DFT results

Within PBEsol, Li₂SnGeSe₃S (space group Cm, monoclinic) (-1.6% (100) biaxial strain) (remark: without LO-TO splitting) is found to have a top optical phonon of 395 cm-1.

Within rVV10, Sr₂H₄SeS₃ (space group Cm, monoclinic) (-1% uniaxial deformation along [001]) (remark: without LO-TO splitting) is found to have a top optical phonon of 2575 cm-1.

Within PBEsol, Ag₂ZnIn (space group I-4m2, tetragonal) (remark: without LO-TO splitting) is found to have a top optical phonon of 162 cm-1.

Within PET-MAD-S 1.6 (machine-learned potential), CdLa₂ (space group Cmcm, orthorhombic) (remark: doubtful: it relaxed to a cell whose proportions differ from the given one's by over 8%; without LO-TO splitting) is found to have a top optical phonon of 105 cm-1.

Within SevenNet-l3i5 (machine-learned potential), Mn₂GeSe₄ (space group I-42m, tetragonal) (remark: doubtful: it relaxed to a cell whose proportions differ from the given one's by over 8%; without LO-TO splitting) is found to have a top optical phonon of 258 cm-1.

CoNi (space group Pm-3m, cubic) was studied in PET-OMat-S (machine-learned potential) (remark: without LO-TO splitting), where its top optical phonon equals 230 cm-1.

Within PBEsol, Ni₂Al (space group Cmc2₁, orthorhombic) (remark: without LO-TO splitting) is found to have a top optical phonon of 371 cm-1.

PbGe (space group Cm, monoclinic) (at the lattice parameters of SnGe) was studied in r2SCAN (remark: without LO-TO splitting), where its top optical phonon equals 226 cm-1.

Within PBEsol, MgAuZn₂Se₄ (space group I-42m, tetragonal) (-1.2% (001) biaxial strain) (remark: without LO-TO splitting) is found to have a top optical phonon of 291 cm-1.

Sn₃GeSi₆ (space group R3m, rhombohedral) was studied in GFN1-xTB (tight binding) (remark: without LO-TO splitting), where its top optical phonon equals 451 cm-1.

Within HSE06, CaScLi₂Ga₂ (space group P-3m1, trigonal) (+1.5% (0001) biaxial strain) (remark: without LO-TO splitting) is found to have a top optical phonon of 380 cm-1.

Within r2SCAN, Sc₃Se₂S (space group Immm, orthorhombic) (+2% uniaxial deformation along [001]) (remark: without LO-TO splitting) is found to have a top optical phonon of 363 cm-1.

MoCu₅ (space group Cmmm, orthorhombic) (at the lattice parameters of MoNi₅) was studied in r2SCAN (remark: without LO-TO splitting), where its top optical phonon equals 291 cm-1.

Within r2SCAN, HgGa₂S₂Se₂ (space group C2, monoclinic) (pressure: 3 GPa) (remark: without LO-TO splitting) is found to have a top optical phonon of 365 cm-1.

Within PET-MAD-S 1.6+D3(BJ) (machine-learned potential), Sb₄S₃SeTe₂ (space group R3m, rhombohedral) (remark: without LO-TO splitting) is found to have a top optical phonon of 264 cm-1.

Within MACE-MPA-0 (machine-learned potential), In3GaP4 (space group P3m1) (remark: without LO-TO splitting) is found to have a top optical phonon of 342 cm-1.